Simulation summary

[LDA] R8 Ge (space group R-3): electronic density of states near the Fermi level (within about 0.2 eV) = 0.151 states/eV per atom
[GGA-PBEsol] Pt₂Si(100) surface (space group I4/mmm, No. 139), 3.9 Å slab: electronic density of states near the Fermi level (within about 0.2 eV) = 0.456 states/eV per atom
[GGA-PBEsol] ZrTiN₂(11-20) surface (space group R-3m, No. 166), 4.7 Å slab: electronic density of states near the Fermi level (within about 0.2 eV) = 0.534 states/eV per atom
[BLYP] Ru2Al3 (space group I4/mmm), (001) surface, 21.4 Å film (remark: doubtful): electronic density of states near the Fermi level (within about 0.2 eV) = 0.237 states/eV per atom